[DFT-PBEsol] a 3-atom Ag cluster on θ-TaN(0001), with a full layer of NH in the places of the next N, unreacted with the surface (remark: the same calculation in r2SCAN+rVV10 missed its lab check; an idealized termination): energy of the heaped or upright form less the flat-lying form = -0.61 eV
[r2SCAN+rVV10] 4-atom gold nucleus on clean WC(0001) (W-terminated), not reacted with the substrate (remark: this method missed its lab check; a larger cell may hold a lower, longer shape): energy of the heaped or upright form less the flat-lying form = 0.64 eV
[HSE06+D3(BJ)//r2SCAN+rVV10] 4-atom Co cluster on the bare GaN(10-10) surface, not reacted with the substrate (remark: the same calculation in r2SCAN+rVV10 missed its lab check; the program warned about an electronic state; the flat form isn't level): energy of the heaped or upright form less the flat-lying form = 0.64 eV
[DFT-PBEsol] a 6-atom Au cluster on TiN(111), with a full layer of NH in the places of the next N, unreacted with the surface (remark: the same calculation in r2SCAN+rVV10 missed its lab check; a larger cell may hold a lower, longer shape; an idealized termination): energy of the heaped or upright form less the flat-lying form = -0.07 eV
[RPBE] W_6 cluster adsorbed on Ir(111), not reacted with the substrate (remark: the same calculation in r2SCAN+rVV10 missed its lab check; a larger cell may hold a lower, longer shape): energy of the heaped or upright form less the flat-lying form = 0.55 eV
[r2SCAN+rVV10] Ag_4 on bare wz-ZnO(10-10), not reacted with the substrate (remark: this method missed its lab check): energy of the heaped or upright form less the flat-lying form = 0.67 eV
[DFT-PBEsol] cluster of 5 Rh atoms on graphene, not reacted with the substrate (remark: the same calculation in r2SCAN+rVV10 missed its lab check): energy of the heaped or upright form less the flat-lying form = -0.60 eV
[DFT-PBEsol] Au_3 on the (101) surface of α-cristobalite SiO₂ bearing 4.9 F atoms per nm², not reacted with the substrate (remark: the same calculation in r2SCAN+rVV10 missed its lab check; the flat form isn't level): energy of the heaped or upright form less the flat-lying form = -0.08 eV
[DFT-PBEsol] a 2-atom Rh cluster on bare MgO(100), unreacted with the surface (remark: the same calculation in r2SCAN+rVV10 missed its lab check): energy of the heaped or upright form less the flat-lying form = 0.49 eV
[HSE06+D3(BJ)//r2SCAN+rVV10] a 6-atom In cluster on Si(100)-(2×1), with one H on each dimer atom, unreacted with the surface (remark: the same calculation in r2SCAN+rVV10 missed its lab check; a larger cell may hold a lower, longer shape; rests on an intact structure that is metastable against reacting with the surface; the program warned about an electronic state; the flat form isn't level): energy of the heaped or upright form less the flat-lying form = -0.74 eV
[DFT-PBEsol] 5-atom Bi cluster on the bare (001) surface of tetragonal, β-Mo₂N-type W₂N, not reacted with the substrate (remark: the same calculation in r2SCAN+rVV10 missed its lab check; a much lower form may have been missed; the surface is metastable, as it has a lower form): energy of the heaped or upright form less the flat-lying form = 3.87 eV
[rev-vdW-DF2] Ni_4 on monolayer h-BN, not reacted with the substrate (remark: the same calculation in r2SCAN+rVV10 missed its lab check): energy of the heaped or upright form less the flat-lying form = -1.38 eV
[RPBE] Ni_5 cluster adsorbed on W(110), not reacted with the substrate (remark: the same calculation in r2SCAN+rVV10 missed its lab check): energy of the heaped or upright form less the flat-lying form = 1.30 eV
[RPBE] a 2-atom Rh cluster on Ru(0001), unreacted with the surface (remark: the same calculation in r2SCAN+rVV10 missed its lab check): energy of the heaped or upright form less the flat-lying form = 2.64 eV
[DFT-PBEsol] 5-atom gold nucleus on the clean monoclinic HfO₂(-111) surface, not reacted with the substrate (remark: the same calculation in r2SCAN+rVV10 missed its lab check; rests on an intact structure that is metastable against reacting with the surface): energy of the heaped or upright form less the flat-lying form = -0.08 eV
[DFT-PBEsol] 5-atom Mo cluster on the bare AlN(10-10) surface, not reacted with the substrate (remark: the same calculation in r2SCAN+rVV10 missed its lab check; a larger cell may hold a lower, longer shape): energy of the heaped or upright form less the flat-lying form = 1.02 eV